Computed values

| crystal | method | remark | adatom–Mo bond length (shortest) at the lowest-barrier diffusion transition state [Å] | adatom height at the transition state of the easiest hop, relative to the clean surface's outermost atom [Å] | Bader charge at the transition state for the most favourable hop [e] | absolute value of the Hirshfeld-projected spin moment on the adatom, easiest-hop TS [Bohr magnetons] |
|---|---|---|---|---|---|---|
| single Co adatom on Mo(110) with 0.25 ML Mg substituted into the top layer | r2SCAN+rVV10 | functionals disagree on its spin; the added element's arrangement is assumed | 2.29 | 1.52 | -0.32 | 2.14 |